DFT results

At the DD-PBE0 on HSE06 geometries level, a complex of Ta on the Hf site and Ca on the Hf site (TaHf–CaHf) in m-HfO₂ (spin-1/2 center with charge 0 and roughly C1 symmetry) (remark: this charge is never the stable one) shows a summed spin population Σρ(Ca) of 0.01 electrons, a summed spin population Σρ(Hf) of -0.03 electrons, a summed spin population Σρ(O) of 1.01 electrons and a summed spin population Σρ(Ta) of 0.00 electrons.
According to HSE06, Ca on Ga's site in wurtzite GaN (P63mc) (charge +1, spin 1, about Cs symmetry) has a summed spin population Σρ(Ca) of 0.09 electrons, a summed spin population Σρ(Ga) of -0.05 electrons and a summed spin population Σρ(N) of 1.96 electrons.
According to r2SCAN on HSE06 geometries, a complex of In on the Ga site and Ca on the Ga site (InGa–CaGa) in monoclinic Ga₂O₃ (defect charge 0, S = 1/2, Ga positions (6 × O, d_avg = 2.00 Å) and (6 × O, d_avg = 2.00 Å), ~C1 point symmetry) has a summed spin population Σρ(Ca) of 0.00 electrons, a summed spin population Σρ(Ga) of -0.02 electrons, a summed spin population Σρ(In) of 0.00 electrons and a summed spin population Σρ(O) of 1.02 electrons.
According to r2SCAN on HSE06 geometries, a complex of Cl on the O site and Ca on the Zr site (ClO–CaZr) in monoclinic ZrO₂ (-2 charge state, spin-1/2, at the O site with 3 Zr neighbors at an average distance of 2.09 Å, near-C1 symmetry) has a summed spin population Σρ(Ca) of 0.00 electrons, a summed spin population Σρ(Cl) of 0.01 electrons, a summed spin population Σρ(O) of 0.28 electrons and a summed spin population Σρ(Zr) of 0.71 electrons.